Computed values

Sr3Cu2Ge3 (Cmcm), (010) surface, 11.4 Å film | r²SCAN | average nearest-neighbor distance 2.719 Å | vertical distance between the film's topmost and bottommost nuclei 10.59 Å | shortest interatomic distance d_min 2.406 Å
InGa₄Te₇ (Pmn2₁), substitutional Si on the Ga site (site 2 of 2), 1 in 8 | LDA | substitution energy 0.53 eV